N12 run on Ba2MgPd4Sb3 (space group P-4m2) finished: density of states within about 0.4 eV of the Fermi level = 0.470 states/eV per atom
r²SCAN run on Y4HfC4N (space group No. 87) finished: density of states within about 0.4 eV of the Fermi level = 0.580 states/eV per atom, energy of mixing from Y4HfN5 and Y4HfC5 in the I4/m structure = 7.808 meV/atom
HSE03 run on Y2Co5Ni5 (space group Pmmm), Pt substituting for Co (next to 3 Co and 5 Ni), 1 in 10 (remark: doubtful: the cells may be in different spin or electronic states, so their differences needn't come from the stated change) finished: density of states within about 0.4 eV of the Fermi level = 0.385 states/eV per atom, spin polarisation near the Fermi level = -27.73 %, net spin moment of the cell = 21 μB, largest spin moment on one atom = 2.177 μB
optB88-vdW run on nickel disilicide (space group No. 225), Mg_Si, 1/32 substitution (remark: doubtful) finished: density of states within about 0.4 eV of the Fermi level = 0.305 states/eV per atom